Simulation summary

When N_O near the SiO₂/Al₀.₂₅Ga₀.₇₅N heterointerface on the polar faces (2.5 Å into the amorphous SiO2 from interface 2, the N face, (000-1), of Al0.25Ga0.75N against SiO2, at a site bonded to 2 Si) is calculated with DFT-HSE06 (remark: one site in one model; includes a wider rearrangement of the stack; not converged with the cell's size; this method missed its lab check), the thermodynamic charge-state transition energy (+2/+1) measured from the valence band top of amorphous SiO₂ is 1.76 eV and the (+2/+1) charge transition level below the CBM of amorphous SiO₂ is 5.71 eV.
When the metathesis reaction IrF₆ + Ga(CH₃)₃ → Ir(CH₃)F₅ + Ga(CH₃)₂F in the gas phase is calculated with ωB97X-D3(BJ), the transition-state entropy at 298 K and 1 bar (relative to the separated reactants, quartet path, step 2 of 2) is -142.7 J/(mol K) and the zero-point contribution to the transition-state enthalpy (relative to the separated reactants, quartet path, step 2 of 2) is -0.3 kJ/mol.
When the reaction Si-H* + Sb(OEt)3 → Si-Sb(OEt)2* + EtOH (ligand exchange on a hydrogen-ended surface) on dimerized Si(100)-(2×1), θ(H) = 1 ML, one H on every dimer atom (1.18 nm² cell) is calculated with rev-vdW-DF2//r2SCAN+rVV10 (remark: not checked against measurements; includes a rearrangement after desorption), the effective energy barrier including the desorption step (largest climb from any state to any later state) is 0.80 eV.
When an In atom (bonded to 5 O; 3.78 Å from the defect) at an O vacancy holding two H (charge 0; as two H on metals; the missing O was bonded to 1 Ga and 2 Zn; nearest metals Ga at 1.9 Å, Zn at 1.9 Å, Zn at 2.1 Å, Zn at 3.1 Å and Ga at 3.3 Å) in In-Ga-Zn oxide (amorphous, 1:1:2 metal atomic ratio) is calculated with LAK on r2SCAN geometries (remark: such values missed their lab check, which had only other elements; a learned potential made the glass), the quadrupole coupling constant C_Q of ¹¹⁵In is 188 MHz.